| compound | space group | theory | Al–Sn nearest-neighbor distance [angstrom] | first-neighbor distance r(Ti–Ti) [angstrom] |
|---|---|---|---|---|
| Ti2AlSn | P4/mmm | r2SCAN | 2.90 | 2.90 |